First-principles data

hexagonal Ge$_{5}$OSe$_{4}$ in P6$_{3}$/mmc by r²SCAN+rVV10 => density 4.90 g/cm³, energy above competing phases 273 meV/atom, cohesive energy 3.60 eV/atom, states at Fermi level 0.15 per eV per atom